the reaction CH3OH* → CH2OH* + H* on Rh(111) precovered with 3.0 PF3 per nm², 1.01 nm² cell; optB88-vdW//rev-vdW-DF2 (remark: the same calculation in rev-vdW-DF2 missed its lab check on clean surfaces' barriers); activation energy from the adsorbed reactant 0.78 eV; reverse activation energy relative to the separately adsorbed products 0.79 eV; change in apparent activation energy relative to the clean surface, both measured from the gas phase -0.17 eV
CH3CH(CH3)OH* → CH3CH(CH2)OH* + H* on Mo(110) precovered with 2.9 (CH3)3CN/nm², 1.75 nm² cell; r2SCAN+rVV10//rev-vdW-DF2 (remark: the same calculation in rev-vdW-DF2 missed its lab check on clean surfaces' barriers); activation energy from the adsorbed reactant 0.79 eV; apparent activation energy relative to the gas-phase reactant 0.20 eV
the reaction CH3CH2I* → CH2CH2I* + H* on Ru(0001) precovered with 1.3 PhEt per nm², 1.59 nm² cell, PhEt: ethylbenzene; rev-vdW-DF2 (remark: this method missed its lab check on clean surfaces' barriers; a reactant or product has no intact minimum; further bonds break past the saddle); activation energy from the adsorbed reactant 0.13 eV
reaction AlH3(N(CH3)3)* → AlH2(N(CH3)3)* + H* on Al/Ni-terminated NiAl(110) precovered with 3.7 (Cp) per nm², 1.64 nm² cell; r2SCAN+rVV10//rev-vdW-DF2 (remark: the same calculation in rev-vdW-DF2 missed its lab check on clean surfaces' barriers; the layer rearranges into a higher form than its reference, and a lower one may exist); activation energy from the adsorbed reactant 0.09 eV; apparent activation energy relative to the gas-phase reactant -1.13 eV
step Ir(cyclo-CCH2CH2CHCHCH2CH2CH)* → Ir* + cyclo-CCH2CH2CHCHCH2CH2CH* on Ir(111) + 3.9 N/nm², 1.03 nm² cell; optB88-vdW//rev-vdW-DF2 (remark: the same calculation in rev-vdW-DF2 missed its lab check on clean surfaces' barriers; a lower path may have been missed; DFT didn't follow the whole path; the saddle is mainly another motion than the bond's breaking); activation energy from the adsorbed reactant 2.89 eV
elementary step CCHCHC(O)CCHCHC* + * → CCHCHCCO* + CHCHC* on Pt(111); rev-vdW-DF2 (remark: this method missed its lab check); activation energy from the adsorbed reactant 1.22 eV
the reaction SiH3Cl* → SiH3* + Cl* on Ni/Si-terminated NiSi(111) precovered with 1.3 iPr-amd per nm², 1.54 nm² cell, iPr-amd: N,N'-diisopropylacetamidinate; RPBE//rev-vdW-DF2 (remark: an adsorbed state may be short-lived; only an estimate, as no saddle converged; the reactant is unbound in this method, so this means little); activation energy from the adsorbed reactant 0.91 eV
surface reaction AlH(Me-amd)(ads) → AlH(ads) + Me-amd(ads) on Al/Ru-terminated RuAl(110), Me-amd: N,N'-dimethylacetamidinate; rev-vdW-DF2 (remark: this method missed its lab check; only an estimate, as no saddle converged); activation energy from the adsorbed reactant 1.01 eV
CH2CCHNCH2(ads) → CH2CCHNCH(ads) + H(ads) on Al/Cu-terminated θ-CuAl2(101); RPBE//rev-vdW-DF2; activation energy from the adsorbed reactant 1.17 eV; apparent activation energy relative to the gas-phase reactant -0.27 eV
the reaction Co(Me-amd)* → Co* + Me-amd* on Co/Si-terminated CoSi2(110), Me-amd: N,N'-dimethylacetamidinate; r2SCAN+rVV10//rev-vdW-DF2 (remark: the same calculation in rev-vdW-DF2 missed its lab check); activation energy from the adsorbed reactant 0.48 eV
reaction AlH(acac)* → AlH* + acac* on Al/Cu-terminated η2-CuAl(001) (axes b < c < a), acac: acetylacetonate; r2SCAN+rVV10//rev-vdW-DF2 (remark: the same calculation in rev-vdW-DF2 missed its lab check; a much lower path may exist; DFT didn't follow the whole path); activation energy from the adsorbed reactant 1.77 eV
SiH3Cl(a) → SiH3(a) + Cl(a) on Si-terminated t-WSi2(112) predosed to a coverage of 6.4 Br atoms/nm², 1.24 nm² cell; RPBE//rev-vdW-DF2 (remark: the surface itself rearranges; the layer has a lower arrangement that the search missed; the layer rearranges into a higher form than its reference, and a lower one may exist; the reactant is unbound in this method, so this means little); activation energy from the adsorbed reactant 2.61 eV
surface reaction cyclo[CH(SiH)CHCHCHCH]* → (Cp)* + SiH* over the (131) surface of C54-type TiSi2, Si/Ti-terminated, axis setting a < b < c; optB88-vdW//rev-vdW-DF2 (remark: the same calculation in rev-vdW-DF2 missed its lab check); activation energy from the adsorbed reactant 0.14 eV
the reaction Al(CH3)2Cl* → Al(CH3)Cl* + CH3* on Al/Ir-terminated IrAl(110) precovered with 3.9 Al per nm², 1.02 nm² cell; RPBE//rev-vdW-DF2 (remark: it may split as it lands; the saddle is mainly another motion than the bond's breaking; further bonds break past the saddle); activation energy from the adsorbed reactant 0.62 eV
reaction Al(CH3CH(CH2)CH3)2(Me-amd)* → Al(CH3CH(CH2)CH3)(Me-amd)* + CH3CH(CH2)CH3* on Al-terminated Ni2Al3(10-11), Me-amd: N,N'-dimethylacetamidinate; RPBE//rev-vdW-DF2 (remark: the barrier may be too low, as DFT didn't follow the whole path); activation energy from the adsorbed reactant 0.69 eV; apparent activation energy relative to the gas-phase reactant 0.39 eV